Calculated properties

Calculations on KSc12Hf6C8N7Cl6 (P31m) with r2SCAN meta-GGA yield a shear modulus of elasticity of 49 GPa and an elastic modulus of 123 GPa.